Calculated properties

formula, case, theory, remark, result
"trisilylamine adsorbed on bare Si0.5Ge0.5(100), with buckled dimers (p(2×2))", "adsorbed as the whole molecule, 0.82 per square nanometre", r2SCAN+rVV10, "one random arrangement of the alloy; at best metastable, as a reacted form is lower in r2SCAN+rVV10", shortest bond from adsorbate N to surface Si 1.97 Å; largest change in Si-N bond length on adsorption 0.107 Å; largest change in Si-H bond length on adsorption -0.015 Å
SiCl2OCH(CH2N(CH3)2)(CH3) adsorbed on Ni/Si-terminated NiSi(111), -, rev-vdW-DF2, -, shortest bond from adsorbate N to surface Si 2.09 Å; shortest bond from adsorbate Si to surface Ni 2.25 Å; C-C bond length within the adsorbate 1.52 Å; longest C-N bond length within the adsorbate 1.51 Å; C-O bond length within the adsorbate 1.43 Å; O-Si bond length within the adsorbate 1.68 Å
"HNEt2 adsorbed on bare Si(100), with buckled dimers (p(2×2))", "adsorbed as the whole molecule, 0.85 per square nanometre", r2SCAN+rVV10, -, shortest bond from adsorbate N to surface Si 1.93 Å; largest change in C-N bond length on adsorption 0.055 Å; largest change in C-H bond length on adsorption -0.015 Å; largest change in N-H bond length on adsorption 0.010 Å
atomic N adsorbed on Si-terminated C54-TiSi2(111), -, rev-vdW-DF2, -, shortest bond from adsorbate N to surface Si 1.75 Å; shortest bond from adsorbate N to surface Ti 2.10 Å
N(CH3)2 adsorbed on Si-terminated tetragonal MoSi2(112) precovered with 14.5 Si per nm², 1.65 nm² cell, rev-vdW-DF2, the surface itself rearranges; the search may have missed a lower arrangement of the layer, shortest bond from adsorbate N to surface Si 1.73 Å; longest C-H bond length within the adsorbate 1.11 Å; C-N bond length within the adsorbate 1.46 Å
"HfCp(NMe2)3 adsorbed on bare CoSi2(111), ending in a Si-Co-Si trilayer", "coverage 0.91 per nm², intact", vdW-DF2, -, shortest bond from adsorbate N to surface Si 1.93 Å